When Ba3SiO5 (space group I4/mcm) is calculated with r2SCAN+rVV10, the density is 5.84 g/cm³, the energy above competing phases is -10 meV/atom and the cohesive energy is 6.09 eV/atom. We ran r²SCAN on tetragonal calcium chromium tin oxide Ca47CrSn16O16 (space group I4/mmm) and found that its density is 3.82 g/cm³, its energy above competing phases is 21 meV/atom, its cohesive energy is 4.26 eV/atom and its states at Fermi level is 0.06 per eV per atom.